{"compound": "CuYSeS", "space_group": "P3m1", "system": "hole transport", "method": "HSE06+SOC", "highest power factor normalised by the relaxation time at room temperature with a Seebeck coefficient of magnitude no less than 100 microvolts per K [×10¹⁰ W/(m K² s)]": 6.4, "highest power factor normalised by the relaxation time at 600 K with a Seebeck coefficient of magnitude no less than 100 microvolts per K [×10¹⁰ W/(m K² s)]": 27}
{"compound": "ZnSr2As2", "space_group": "Cmc21", "system": "hole transport", "method": "r²SCAN+SOC", "remark": "The undoped crystal's own electrons and holes change the coefficient by 10 μV/K or more up to 10¹⁸ per cm³ at 900 K, and the second set's often at heavier doping and lower temperature too. Those values hang on the gap, and on giving electrons and holes the same relaxation time. r2SCAN usually makes a gap too narrow. HSE06 gives these bands a gap of 1.12 eV", "highest power factor normalised by the relaxation time at 600 K with a Seebeck coefficient of magnitude no less than 100 microvolts per K [×10¹⁰ W/(m K² s)]": 14}
{"compound": "calcium digermanide (CaGe2)", "space_group": "P63mc", "system": "hole transport", "method": "r²SCAN+SOC", "remark": "The undoped crystal's own electrons and holes change the coefficient by 10 μV/K or more up to 10²⁰ per cm³ at 300 K, up to 10²⁰ at 600 K and up to 10²⁰ at 900 K, and the second set's often at heavier doping and lower temperature too. Those values, of which some even have their sign reversed, hang on the overlap, and on giving electrons and holes the same relaxation time. r2SCAN can close a real gap. HSE06 gives these bands no gap", "maximum PF/τ at 900 K [×10¹⁰ W/(m K² s)]": 4.4}
{"compound": "rucklidgeite (Bi2PbTe4)", "space_group": "R-3m", "system": "conduction-band electrons", "method": "r²SCAN+SOC", "remark": "The undoped crystal's own electrons and holes change the coefficient by 10 μV/K or more up to 10¹⁸ per cm³ at 300 K, up to 10¹⁹ at 600 K and up to 10²⁰ at 900 K, and the second set's often at heavier doping and lower temperature too. Those values, of which some even have their sign reversed, hang on the gap, and on giving electrons and holes the same relaxation time. r2SCAN usually makes a gap too narrow. HSE06 gives these bands a gap of 0.11 eV", "maximum PF/τ at 600 K [×10¹⁰ W/(m K² s)]": 33, "maximum PF/τ at 900 K [×10¹⁰ W/(m K² s)]": 55}
{"compound": "SnMgLa2O6", "space_group": "R-3", "system": "conduction-band electrons", "method": "HSE06+SOC", "maximum PF/τ at room temperature [×10¹⁰ W/(m K² s)]": 6.0, "maximum PF/τ at 600 K [×10¹⁰ W/(m K² s)]": 20, "maximum PF/τ at 900 K [×10¹⁰ W/(m K² s)]": 42}
{"compound": "10H-ZnS", "space_group": "P63mc", "system": "electrons", "method": "r²SCAN+SOC", "maximum PF/τ at 900 K [×10¹⁰ W/(m K² s)]": 8.5}
{"compound": "Cu2AgSbSe4", "space_group": "I-42m", "system": "conduction-band electrons", "method": "HSE06+SOC", "maximum PF/τ at room temperature [×10¹⁰ W/(m K² s)]": 3.7, "maximum PF/τ at 600 K [×10¹⁰ W/(m K² s)]": 11, "maximum PF/τ at 900 K [×10¹⁰ W/(m K² s)]": 20}
{"compound": "ordered PbZr0.4Ti0.6O3", "space_group": "Pmm2", "system": "conduction-band electrons", "method": "r²SCAN+SOC", "maximum PF/τ at room temperature [×10¹⁰ W/(m K² s)]": 7.4, "maximum PF/τ at 600 K [×10¹⁰ W/(m K² s)]": 11, "maximum PF/τ at 900 K [×10¹⁰ W/(m K² s)]": 15}
{"compound": "In2La2BaS7", "space_group": "Pbam", "system": "hole transport", "method": "r²SCAN+SOC", "maximum PF/τ at room temperature [×10¹⁰ W/(m K² s)]": 14, "maximum PF/τ at 600 K [×10¹⁰ W/(m K² s)]": 23, "maximum PF/τ at 900 K [×10¹⁰ W/(m K² s)]": 28}
{"compound": "B2 caesium bromide", "system": "conduction-band electrons", "method": "HSE06+SOC", "maximum PF/τ at room temperature [×10¹⁰ W/(m K² s)]": 6.1, "maximum PF/τ at 600 K [×10¹⁰ W/(m K² s)]": 23, "maximum PF/τ at 900 K [×10¹⁰ W/(m K² s)]": 48}
{"compound": "GaRhRuTi", "space_group": "F-43m", "system": "hole transport", "method": "HSE06+SOC", "maximum PF/τ at room temperature [×10¹⁰ W/(m K² s)]": 6.9, "maximum PF/τ at 600 K [×10¹⁰ W/(m K² s)]": 17, "maximum PF/τ at 900 K [×10¹⁰ W/(m K² s)]": 32}
{"compound": "Sn2Sb2Te4S", "space_group": "P-3m1", "system": "hole transport", "method": "r²SCAN+SOC", "remark": "The undoped crystal's own electrons and holes change the coefficient by 10 μV/K or more up to 10¹⁸ per cm³ at 300 K, up to 10¹⁹ at 600 K and up to 10²⁰ at 900 K, and the second set's often at heavier doping and lower temperature too. Those values hang on the gap, and on giving electrons and holes the same relaxation time. r2SCAN usually makes a gap too narrow. HSE06 gives these bands a gap of 0.11 eV", "maximum PF/τ at room temperature [×10¹⁰ W/(m K² s)]": 20, "maximum PF/τ at 600 K [×10¹⁰ W/(m K² s)]": 58, "maximum PF/τ at 900 K [×10¹⁰ W/(m K² s)]": 84}
{"compound": "MgTe", "space_group": "R3m", "system": "electrons", "method": "HSE06+SOC", "maximum PF/τ at room temperature [×10¹⁰ W/(m K² s)]": 10}
{"compound": "ordered W0.75Mo0.25SeS", "space_group": "P-6m2", "system": "conduction-band electrons", "method": "r²SCAN+SOC", "remark": "The undoped crystal's own electrons and holes change the coefficient by 10 μV/K or more up to 10¹⁹ per cm³ at 900 K, and the second set's often at heavier doping and lower temperature too. Those values hang on the gap, and on giving electrons and holes the same relaxation time. r2SCAN usually makes a gap too narrow. HSE06 gives these bands a gap of 0.95 eV", "maximum PF/τ at room temperature [×10¹⁰ W/(m K² s)]": 8.6, "maximum PF/τ at 600 K [×10¹⁰ W/(m K² s)]": 23, "maximum PF/τ at 900 K [×10¹⁰ W/(m K² s)]": 42}
{"compound": "beta-GaS", "space_group": "P63/mmc", "system": "holes", "method": "HSE06+SOC", "maximum PF/τ at 900 K [×10¹⁰ W/(m K² s)]": 30}
{"compound": "ordered W0.5Mo0.5S2", "space_group": "P-6m2", "system": "hole transport", "method": "HSE06+SOC", "maximum PF/τ at room temperature [×10¹⁰ W/(m K² s)]": 3.4, "maximum PF/τ at 600 K [×10¹⁰ W/(m K² s)]": 9.8, "maximum PF/τ at 900 K [×10¹⁰ W/(m K² s)]": 21}